Q: What does r2SCAN with half a core hole give for an O atom (neighbours Ga at 1.87 Å (which has 5 O), Zn at 1.87 Å (3 O), Zn at 1.93 Å (4 O)) in amorphous Ga-Zn oxide (Ga:Zn = 2:1) (defect-free, quenched sample 2, 1 eV broadening, energy scale calibrated to ZnO's measured peak) (remark: such values missed their lab check; a learned potential made the glass)?
A: The photon energy at which the O K-edge absorption cross section first reaches 0.25 Mb is 531.75 eV, the E_centroid (O K-edge XAS, 528–548 eV) is 539.20 eV, the position of the 1st of 5 absorption peaks at the O K edge is 534.6 eV, the O K-edge XAS peak position (peak 2 of 5) is 536.6 eV, the position of the 3rd of 5 oxygen K-edge X-ray absorption peaks is 540.9 eV and the O K-edge XAS peak position (4th of 5 peaks) is 544.9 eV.

Task: estimate the r2SCAN with a full core hole result for an O atom (neighbours Ga at 1.85 Å (which has 4 O), Ga at 2.00 Å (5 O), In at 2.10 Å (6 O)) in amorphous oxide with a metal composition of In:Ga:Zn = 2:3:1 (sample 8, generated by quenching, no defect introduced, smeared by 1 eV, energy axis anchored to the peak position measured for ZnO) (remark: such values missed their lab check; a learned potential made the glass).
Answer: photon energy at which the O K-edge absorption cross section first reaches 0.25 Mb 532.07 eV, E_centroid (O K-edge XAS, 528–548 eV) 538.85 eV, position of the 1st of 2 absorption peaks at the O K edge 534.4 eV and O K-edge XAS peak position (peak 2 of 2) 540.8 eV

Task: estimate the r2SCAN with a full core hole result for an O atom (neighbours Zn at 1.98 Å (which has 4 O), Zn at 2.02 Å (4 O), Zn at 2.10 Å (3 O), Zn at 2.16 Å (4 O), Zn at 2.30 Å (4 O); 2.86 Å from the defect) at an O vacancy (charge 0; the missing O was bonded to 4 Zn; nearest metals Zn at 1.5 Å, Zn at 1.5 Å, Zn at 1.9 Å, Zn at 2.4 Å and Zn at 3.4 Å) in a-Ga-Zn-O (cation ratio Ga:Zn = 1:5) (spectrum broadened by 1 eV, photon energies calibrated using the experimental ZnO peak) (remark: such values missed their lab check; a learned potential made the glass).
Answer: photon energy at which the O K-edge absorption cross section first reaches 0.25 Mb 531.44 eV, E_centroid (O K-edge XAS, 528–548 eV) 538.42 eV, position of the 1st of 2 absorption peaks at the O K edge 534.0 eV and O K-edge XAS peak position (peak 2 of 2) 538.1 eV

Q: What does r2SCAN with half a core hole give for an O atom (neighbours Ga at 1.87 Å (which has 4 O), Ga at 1.89 Å (4 O), Ga at 2.03 Å (5 O), Zn at 2.49 Å (5 O)) in a-Ga-Zn-O (cation ratio Ga:Zn = 5:1) (sample 8, generated by quenching, no defect introduced, smeared by 1 eV, energy axis anchored to the peak position measured for ZnO) (remark: such values missed their lab check; a learned potential made the glass)?
A: The photon energy at which the O K-edge absorption cross section first reaches 0.25 Mb is 532.73 eV, the E_centroid (O K-edge XAS, 528–548 eV) is 539.32 eV, the position of the 1st of 3 absorption peaks at the O K edge is 534.8 eV, the O K-edge XAS peak position (peak 2 of 3) is 539.7 eV and the position of the 3rd of 3 oxygen K-edge X-ray absorption peaks is 546.5 eV.

Task: estimate the LAK with a full core hole on r2SCAN geometries result for an O atom (neighbours Ga at 1.77 Å (which has 4 O), Zn at 1.94 Å (4 O), Zn at 1.96 Å (3 O)) in InGaZnO4 in a low-density amorphous state at 4.75 g/cm³ (sample 7, generated by quenching, no defect introduced, smeared by 1 eV, energy axis anchored to the peak position measured for ZnO) (remark: such values missed their lab check; a learned potential made the glass).
Answer: photon energy at which the O K-edge absorption cross section first reaches 0.25 Mb 531.60 eV, E_centroid (O K-edge XAS, 528–548 eV) 538.41 eV, position of the 1st of 2 absorption peaks at the O K edge 533.7 eV and O K-edge XAS peak position (peak 2 of 2) 536.7 eV

Q: What does LAK with a full core hole on r2SCAN geometries give for an O atom (neighbours In at 2.08 Å (which has 5 O), In at 2.09 Å (5 O), In at 2.15 Å (5 O)) in amorphous In-Ga oxide (In:Ga = 1:2) (defect-free, quenched sample 3, 1 eV broadening, energy scale calibrated to ZnO's measured peak) (remark: such values missed their lab check; a learned potential made the glass)?
A: The photon energy at which the O K-edge absorption cross section first reaches 0.25 Mb is 531.14 eV, the E_centroid (O K-edge XAS, 528–548 eV) is 538.27 eV, the position of the 1st of 4 absorption peaks at the O K edge is 532.5 eV, the O K-edge XAS peak position (peak 2 of 4) is 535.5 eV, the position of the 3rd of 4 oxygen K-edge X-ray absorption peaks is 538.3 eV and the O K-edge XAS peak position (4th of 4 peaks) is 543.5 eV.

Q: What does LAK with a full core hole on r2SCAN geometries give for an O atom (neighbours Ga at 1.86 Å (which has 4 O), Ga at 1.93 Å (4 O), Ga at 2.14 Å (5 O), Zn at 2.24 Å (6 O)) in amorphous oxide with a metal composition of In:Ga:Zn = 1:2:1 (sample 7, generated by quenching, no defect introduced, smeared by 1 eV, energy axis anchored to the peak position measured for ZnO) (remark: such values missed their lab check; a learned potential made the glass)?
A: The photon energy at which the O K-edge absorption cross section first reaches 0.25 Mb is 532.67 eV, the E_centroid (O K-edge XAS, 528–548 eV) is 538.51 eV, the position of the 1st of 2 absorption peaks at the O K edge is 534.5 eV and the O K-edge XAS peak position (peak 2 of 2) is 537.9 eV.

Task: estimate the LAK with a full core hole on r2SCAN geometries result for the mean spectrum of 8 random O atoms in a-In-Ga-O (cation ratio In:Ga = 1:5) (sample 4, generated by quenching, no defect introduced, smeared by 1 eV, energy axis anchored to the peak position measured for ZnO) (remark: such values missed their lab check; a learned potential made the glass).
Answer: photon energy at which the O K-edge absorption cross section first reaches 0.25 Mb 532.55 eV, E_centroid (O K-edge XAS, 528–548 eV) 538.94 eV, position of the 1st of 2 absorption peaks at the O K edge 534.4 eV and O K-edge XAS peak position (peak 2 of 2) 539.9 eV

Q: What does LAK with a full core hole on r2SCAN geometries give for an O atom (neighbours Ga at 1.81 Å (which has 4 O), Zn at 1.96 Å (4 O), In at 2.11 Å (6 O)) in amorphous oxide with a metal composition of In:Ga:Zn = 4:1:1 (defect-free melt-quenched model 7, after rearrangement to a lower-energy configuration, 1 eV broadening, energies calibrated against the measured peak of ZnO) (remark: such values missed their lab check; a learned potential made the glass)?
A: The photon energy at which the O K-edge absorption cross section first reaches 0.25 Mb is 532.15 eV, the E_centroid (O K-edge XAS, 528–548 eV) is 538.24 eV, the position of the 1st of 2 absorption peaks at the O K edge is 534.4 eV and the O K-edge XAS peak position (peak 2 of 2) is 536.6 eV.

Task: estimate the r2SCAN with half a core hole result for an O atom (neighbours Ga at 1.84 Å (which has 4 O), Ga at 1.92 Å (4 O), Zn at 1.97 Å (4 O), Zn at 2.42 Å (5 O)) in a-Ga-Zn-O (cation ratio Ga:Zn = 1:2) (sample 1, generated by quenching, no defect introduced, smeared by 1 eV, energy axis anchored to the peak position measured for ZnO) (remark: such values missed their lab check; a learned potential made the glass).
Answer: photon energy at which the O K-edge absorption cross section first reaches 0.25 Mb 532.81 eV, E_centroid (O K-edge XAS, 528–548 eV) 539.14 eV, position of the 1st of 2 absorption peaks at the O K edge 535.5 eV and O K-edge XAS peak position (peak 2 of 2) 541.5 eV

Q: What does r2SCAN with a full core hole give for an O atom (neighbours Zn at 1.93 Å (which has 4 O), Zn at 1.96 Å (5 O), Zn at 1.97 Å (4 O), In at 2.08 Å (5 O)) in amorphous oxide with a metal composition of In:Ga:Zn = 3:2:1 (sample 3, generated by quenching, no defect introduced, smeared by 1 eV, energy axis anchored to the peak position measured for ZnO) (remark: such values missed their lab check; a learned potential made the glass)?
A: The photon energy at which the O K-edge absorption cross section first reaches 0.25 Mb is 532.44 eV, the E_centroid (O K-edge XAS, 528–548 eV) is 538.68 eV, the position of the 1st of 3 absorption peaks at the O K edge is 535.8 eV, the O K-edge XAS peak position (peak 2 of 3) is 539.4 eV and the position of the 3rd of 3 oxygen K-edge X-ray absorption peaks is 546.9 eV.

Task: estimate the LAK with a full core hole on r2SCAN geometries result for a random O atom in a-In-Zn-O (cation ratio In:Zn = 1:2) (no defects) (remark: such values missed their lab check; a learned potential made the glass).
Answer: O K-edge absorption onset averaged over the 6 sites bonded to 3 In and 1 Zn (0.25 Mb threshold, 1 eV broadening, calibrated to the measured ZnO peak) 531.63 eV, O K-edge absorption onset averaged over the 19 sites bonded to 1 In and 3 Zn (0.25 Mb threshold, 1 eV broadening, calibrated to the measured ZnO peak) 531.85 eV, onset energy E_onset of the O K absorption edge at 0.25 Mb (average of the 3 sites with a first coordination shell of 4 Zn, 1 eV broadening, calibrated against the measured ZnO peak) 532.14 eV, site-averaged O K-edge XANES centroid (56 sites, range 528–548 eV, broadening 1 eV, aligned to the experimental ZnO peak) 538.37 eV, O K-edge absorption centroid (528–548 eV, 1 eV broadening, calibrated to the measured ZnO peak, minimum over 56 sites) 537.80 eV and highest O K-edge XAS centroid among 56 sites (528–548 eV window, 1 eV broadening, aligned to the experimental peak of ZnO) 538.81 eV

Task: estimate the LAK with a full core hole on r2SCAN geometries result for an O atom (neighbours Ga at 2.03 Å (which has 5 O), In at 2.11 Å (6 O), In at 2.16 Å (6 O)) in amorphous oxide with a metal composition of In:Ga:Zn = 10:1:1 (defect-free melt-quenched model 6, after rearrangement to a lower-energy configuration, 1 eV broadening, energies calibrated against the measured peak of ZnO) (remark: such values missed their lab check; a learned potential made the glass).
Answer: photon energy at which the O K-edge absorption cross section first reaches 0.25 Mb 531.27 eV, E_centroid (O K-edge XAS, 528–548 eV) 538.38 eV, position of the 1st of 5 absorption peaks at the O K edge 533.3 eV, O K-edge XAS peak position (peak 2 of 5) 536.5 eV, position of the 3rd of 5 oxygen K-edge X-ray absorption peaks 539.9 eV and O K-edge XAS peak position (4th of 5 peaks) 542.1 eV

Task: estimate the LAK with a full core hole on r2SCAN geometries result for an O atom (neighbours Zn at 1.92 Å (which has 4 O), Zn at 1.95 Å (4 O), In at 2.02 Å (5 O)) in amorphous oxide with a metal composition of In:Ga:Zn = 1:1:2 (sample 5, generated by quenching, no defect introduced, smeared by 1 eV, energy axis anchored to the peak position measured for ZnO) (remark: such values missed their lab check; a learned potential made the glass).
Answer: photon energy at which the O K-edge absorption cross section first reaches 0.25 Mb 530.84 eV, E_centroid (O K-edge XAS, 528–548 eV) 538.57 eV, position of the 1st of 4 absorption peaks at the O K edge 532.6 eV, O K-edge XAS peak position (peak 2 of 4) 534.7 eV, position of the 3rd of 4 oxygen K-edge X-ray absorption peaks 538.2 eV and O K-edge XAS peak position (4th of 4 peaks) 545.4 eV

Task: estimate the r2SCAN with a full core hole result for an O atom (neighbours Zn at 1.88 Å (which has 4 O), Zn at 1.93 Å (4 O), In at 2.07 Å (5 O); 3.32 Å from the defect) at an O vacancy (charge 0; the missing O was bonded to 3 In; nearest metals In at 1.8 Å, In at 1.9 Å, In at 2.3 Å, Zn at 3.1 Å and Zn at 3.2 Å) in a-In-Zn-O (cation ratio In:Zn = 1:5) (spectrum broadened by 1 eV, photon energies calibrated using the experimental ZnO peak) (remark: such values missed their lab check; a learned potential made the glass).
Answer: photon energy at which the O K-edge absorption cross section first reaches 0.25 Mb 530.42 eV, E_centroid (O K-edge XAS, 528–548 eV) 538.73 eV, position of the 1st of 5 absorption peaks at the O K edge 531.0 eV, O K-edge XAS peak position (peak 2 of 5) 533.9 eV, position of the 3rd of 5 oxygen K-edge X-ray absorption peaks 536.5 eV and O K-edge XAS peak position (4th of 5 peaks) 541.6 eV

Task: estimate the r2SCAN with half a core hole result for an O atom (neighbours Zn at 1.99 Å (which has 4 O), Zn at 2.03 Å (4 O), Zn at 2.05 Å (4 O), In at 2.11 Å (5 O)) in amorphous In-Ga-Zn oxide (In:Ga:Zn = 1:3:2) (defect-free, quenched sample 5, 1 eV broadening, energy scale calibrated to ZnO's measured peak) (remark: such values missed their lab check; a learned potential made the glass).
Answer: photon energy at which the O K-edge absorption cross section first reaches 0.25 Mb 531.54 eV, E_centroid (O K-edge XAS, 528–548 eV) 538.65 eV, position of the 1st of 3 absorption peaks at the O K edge 533.9 eV, O K-edge XAS peak position (peak 2 of 3) 536.6 eV and position of the 3rd of 3 oxygen K-edge X-ray absorption peaks 543.7 eV

Q: What does r2SCAN with half a core hole give for an O atom (neighbours In at 2.07 Å (which has 6 O), In at 2.09 Å (6 O), In at 2.13 Å (6 O)) in a-In-Ga-O (cation ratio In:Ga = 2:1) (sample 7, generated by quenching, no defect introduced, smeared by 1 eV, energy axis anchored to the peak position measured for ZnO) (remark: such values missed their lab check; a learned potential made the glass)?
A: The photon energy at which the O K-edge absorption cross section first reaches 0.25 Mb is 531.37 eV, the E_centroid (O K-edge XAS, 528–548 eV) is 538.68 eV, the position of the 1st of 4 absorption peaks at the O K edge is 533.5 eV, the O K-edge XAS peak position (peak 2 of 4) is 536.0 eV, the position of the 3rd of 4 oxygen K-edge X-ray absorption peaks is 538.5 eV and the O K-edge XAS peak position (4th of 4 peaks) is 545.7 eV.

Task: estimate the r2SCAN with half a core hole result for an O atom (neighbours Ga at 1.85 Å (which has 3 O), Zn at 1.95 Å (4 O), In at 2.06 Å (6 O); 3.23 Å from the defect) at an O vacancy (charge 0; the missing O was bonded to 3 Ga; nearest metals Ga at 1.4 Å, Ga at 1.6 Å, Ga at 2.1 Å, Ga at 2.8 Å and Ga at 3.4 Å) in amorphous oxide with a metal composition of In:Ga:Zn = 1:4:1 (spectrum broadened by 1 eV, photon energies calibrated using the experimental ZnO peak) (remark: such values missed their lab check; a learned potential made the glass).
Answer: photon energy at which the O K-edge absorption cross section first reaches 0.25 Mb 531.52 eV, E_centroid (O K-edge XAS, 528–548 eV) 539.10 eV, position of the 1st of 4 absorption peaks at the O K edge 536.1 eV, O K-edge XAS peak position (peak 2 of 4) 539.1 eV, position of the 3rd of 4 oxygen K-edge X-ray absorption peaks 540.7 eV and O K-edge XAS peak position (4th of 4 peaks) 544.3 eV

Q: What does r2SCAN with half a core hole give for an O atom (of a hydroxyl; neighbours Ga at 1.99 Å (which has 6 O), In at 2.21 Å (5 O), In at 2.51 Å (6 O); H at 0.982 Å; 0.98 Å from the defect) at interstitial H (charge +1; as a hydroxyl; nearest metals Ga at 2.4 Å, In at 2.6 Å, In at 2.7 Å, Zn at 2.8 Å and In at 3.0 Å) in amorphous oxide with a metal composition of In:Ga:Zn = 3:1:1 (spectrum broadened by 1 eV, photon energies calibrated using the experimental ZnO peak) (remark: such values missed their lab check; a learned potential made the glass)?
A: The photon energy at which the O K-edge absorption cross section first reaches 0.25 Mb is 533.12 eV, the E_centroid (O K-edge XAS, 528–548 eV) is 540.12 eV, the position of the 1st of 2 absorption peaks at the O K edge is 537.1 eV and the O K-edge XAS peak position (peak 2 of 2) is 540.3 eV.

Q: What does r2SCAN with half a core hole give for an O atom (neighbours Ga at 1.87 Å (which has 4 O), In at 2.19 Å (6 O), In at 2.33 Å (6 O), In at 2.46 Å (7 O)) in a-In-Ga-O (cation ratio In:Ga = 3:1) (sample 7, generated by quenching, no defect introduced, smeared by 1 eV, energy axis anchored to the peak position measured for ZnO) (remark: such values missed their lab check; a learned potential made the glass)?
A: The photon energy at which the O K-edge absorption cross section first reaches 0.25 Mb is 531.90 eV, the E_centroid (O K-edge XAS, 528–548 eV) is 538.41 eV, the position of the 1st of 3 absorption peaks at the O K edge is 534.0 eV, the O K-edge XAS peak position (peak 2 of 3) is 538.6 eV and the position of the 3rd of 3 oxygen K-edge X-ray absorption peaks is 543.2 eV.

Task: estimate the LAK with a full core hole on r2SCAN geometries result for an O atom (of a hydroxyl; neighbours Zn at 2.00 Å (which has 4 O), In at 2.26 Å (5 O), In at 2.40 Å (5 O); H at 0.983 Å; 0.98 Å from the defect) at interstitial H (charge +1; as a hydroxyl; nearest metals Zn at 2.6 Å, In at 2.7 Å, In at 3.0 Å, In at 3.0 Å and In at 3.0 Å) in amorphous oxide with a metal composition of In:Ga:Zn = 2:1:1 (spectrum broadened by 1 eV, photon energies calibrated using the experimental ZnO peak) (remark: such values missed their lab check; a learned potential made the glass; includes a lasting rearrangement of the glass).
Answer: photon energy at which the O K-edge absorption cross section first reaches 0.25 Mb 533.17 eV, E_centroid (O K-edge XAS, 528–548 eV) 539.29 eV and oxygen K-shell absorption peak energy E_p (only peak) 537.0 eV

Task: estimate the LAK with a full core hole on r2SCAN geometries result for an O atom (neighbours Ga at 1.84 Å (which has 4 O), Ga at 1.89 Å (4 O), Ga at 1.93 Å (4 O)) in glassy Ga2O3 (sample 7, generated by quenching, no defect introduced, smeared by 1 eV, energy axis anchored to the peak position measured for ZnO) (remark: such values missed their lab check; a learned potential made the glass).
Answer: photon energy at which the O K-edge absorption cross section first reaches 0.25 Mb 532.92 eV, E_centroid (O K-edge XAS, 528–548 eV) 538.81 eV, position of the 1st of 2 absorption peaks at the O K edge 534.3 eV and O K-edge XAS peak position (peak 2 of 2) 538.3 eV

Q: What does LAK with a full core hole on r2SCAN geometries give for an O atom (neighbours Zn at 1.93 Å (which has 4 O), Zn at 1.95 Å (5 O), In at 2.05 Å (5 O)) in amorphous In-Ga-Zn oxide (In:Ga:Zn = 2:1:3) (defect-free, quenched sample 4, 1 eV broadening, energy scale calibrated to ZnO's measured peak) (remark: such values missed their lab check; a learned potential made the glass)?
A: The photon energy at which the O K-edge absorption cross section first reaches 0.25 Mb is 531.51 eV, the E_centroid (O K-edge XAS, 528–548 eV) is 538.21 eV, the position of the 1st of 2 absorption peaks at the O K edge is 534.6 eV and the O K-edge XAS peak position (peak 2 of 2) is 536.8 eV.

Q: What does r2SCAN with half a core hole give for the mean spectrum of 8 random O atoms in amorphous In-Zn oxide (In:Zn = 5:1) (defect-free, quenched sample 1, 1 eV broadening, energy scale calibrated to ZnO's measured peak) (remark: such values missed their lab check; a learned potential made the glass)?
A: The photon energy at which the O K-edge absorption cross section first reaches 0.25 Mb is 531.29 eV, the E_centroid (O K-edge XAS, 528–548 eV) is 538.34 eV, the position of the 1st of 2 absorption peaks at the O K edge is 533.2 eV and the O K-edge XAS peak position (peak 2 of 2) is 538.5 eV.